[LAK] YInGaN3 (C2/m, #12), at a pressure of 12 GPa: electron effective mass m* = 0.19 m_0
[PBE] YLuO3 (P3m1, #156), -1% biaxial strain parallel to (0001): electron effective mass m* = 0.48 m_0
[PBEsol] spinel Y2CdS4 (Fd-3m), +3% biaxial strain in the (001) plane, other dimensions held: electron effective mass m* = 0.21 m_0
[r2SCAN] Cd10SSe9 (Cm, #8): electron effective mass m* = 0.10 m_0
[optB88-vdW] Sc2Ge2Se5 (P-3m1, #164) (remark: doubtful): electron effective mass m* = 1.50 m_0
[rev-vdW-DF2] Al2Ge4O11 (P-1, #2): electron effective mass m* = 0.43 m_0
[LDA] CdZnSSe (P3m1, #156), +2.4% axial strain in the [0001] direction: electron effective mass m* = 0.07 m_0
[rSCAN] ScAlN2 (R-3m), +1% uniaxial strain along [11-20] (remark: doubtful): electron effective mass m* = 0.39 m_0
[r2SCAN+D3(BJ)] α-rhodium(III) oxide, +3% equibiaxial strain in (0001), other strain components zero: electron effective mass m* = 2.16 m_0
[WC] NaLiBi2O6 (R3, #146): electron effective mass m* = 0.52 m_0
[r2SCAN] In2ScAlN4 (I-4, #82), same cell size and shape as In2GaAlN4: electron effective mass m* = 0.34 m_0
[vdW-DF] Na2VNbO6 (Fm-3m, #225) (remark: doubtful): electron effective mass m* = 0.40 m_0
[PBE] Nb2O5 (niobium pentoxide) (Cmmm, #65) (remark: doubtful): electron effective mass m* = 0.40 m_0 [lab value: Nb2O5 (α): electron mass 4 m_e (oxygen-deficient, n-type, Seebeck effect)]
[PBE] Ge5Si9 (R3m), -0.75% uniaxial strain along [0001]: electron effective mass m* = 0.27 m_0
[PBE] GeSi7C8 (R3m, #160), -1% axial strain in the [0001] direction: electron effective mass m* = 0.46 m_0
[PBEsol+D3] 3C-gallium phosphide: electron effective mass m* = 0.31 m_0 [lab value: electron mass 0.254 m_e (n-type, cyclotron mass, B along [100], pulsed-field cyclotron resonance)]